{"formula": "Ca3N6NbZr2", "sg": "No. 12", "xc": "r2SCAN", "C_abs/V of a small sphere in water (400–700 nm) [μm²/μm³]": 5.4, "C_abs/V of a small sphere in water (700–1350 nm) [μm²/μm³]": 17}
{"formula": "CsNbV2O8", "sg": "P21/m", "xc": "r2SCAN", "ΔEf [eV atom⁻¹]": -2.67}
{"formula": "PtIrTe4", "sg": "P2/m", "xc": "r2SCAN+rVV10", "Pt-5d N(EF) per eV per Pt atom": 0.088, "Ir-5d N(EF) per eV per Ir atom": 0.21, "Te-5s N(EF) per eV per Te atom": 0.009, "Te-5p N(EF) per eV per Te atom": 0.26}
{"formula": "Ni4PdV5", "sg": "No. 123", "xc": "r2SCAN", "resistivity–mean free path product along the worst axis [×10⁻¹⁶ Ω m²]": 11.7}
{"formula": "Cs3Ac3USe8", "sg": "R-3m", "xc": "r2SCAN+rVV10", "nearest-neighbour U–Se distance [Å]": 2.88, "nearest-neighbour Ac–Se distance [Å]": 3.10, "nearest-neighbour Cs–Se distance [Å]": 3.63}
{"formula": "O12P4W", "sg": "No. 12", "xc": "r2SCAN+U shifted to the HSE06 gap", "calculated absorption edge offset above Eg [eV]": 0.90, "optical absorption edge at 10 μm⁻¹ (direct transitions only) [eV]": 3.15, "optical absorption coefficient for vertical transitions at a wavelength of 589 nm [per μm]": 0.00, "theoretical maximum power conversion efficiency of a 0.5 μm thick solar cell from direct absorption [%]": 2.4}
{"formula": "columbite CaNb2O6", "xc": "r2SCAN", "stiffness matrix element C44 [GPa]": 55.3, "stiffness matrix element C55 [GPa]": 73.0, "stiffness matrix element C66 [GPa]": 46.3}
{"formula": "NiSnF6·6H2O", "sg": "No. 148", "xc": "r2SCAN+U+rVV10", "ab-plane effective electron mass [m0]": 0.74, "electron effective mass along c [m0]": 0.70}
{"formula": "EuPbTe2", "sg": "No. 123", "xc": "r2SCAN+rVV10", "electron effective mass [m0]": 0.27}
{"formula": "CoRu3Si4Sr2", "sg": "No. 115", "xc": "r2SCAN", "remark": "metallic, and in good metals electrons carry most of the heat", "bulk-to-shear modulus ratio": 1.23, "compressional wave velocity [km/s]": 5.35, "speed of sound (transverse waves) [km/s]": 3.34, "Debye-averaged speed of sound [km/s]": 3.68, "TD [K]": 419, "theoretical minimum κL [W m⁻¹ K⁻¹]": 0.98}
{"formula": "AlO4Sb", "sg": "No. 30", "xc": "r2SCAN", "K0 [GPa]": 222}
{"formula": "LaO6SbZr", "sg": "No. 163", "xc": "r2SCAN", "bulk-to-shear modulus ratio": 2.45, "compressional wave velocity [km/s]": 6.09, "speed of sound (transverse waves) [km/s]": 3.13, "Debye-averaged speed of sound [km/s]": 3.51, "TD [K]": 428, "theoretical minimum κL [W m⁻¹ K⁻¹]": 1.2}
{"formula": "GeInRh", "sg": "No. 189", "xc": "r2SCAN", "average Bader volume of Rh [Å^3]": 18.7, "average Bader volume of In [Å^3]": 16.7, "average Bader volume of Ge [Å^3]": 16.3}
{"formula": "As2Mg3", "sg": "No. 137", "xc": "r2SCAN", "energy separation between the two highest valence bands [eV]": 0.00}
{"formula": "As4BeSn2Zn", "sg": "No. 121", "xc": "HSE06", "calculated direct band gap [eV]": 0.93, "calculated E_gap with SO coupling [eV]": 0.68, "calculated minimum direct band gap with spin-orbit coupling [eV]": 0.81}
{"formula": "AuCaGa3", "sg": "No. 63", "xc": "r2SCAN", "nearest-neighbour Au–Ga distance [Å]": 2.51, "dNN(Ga–Ga) [Å]": 2.61, "nearest-neighbour Ca–Au distance [Å]": 3.21}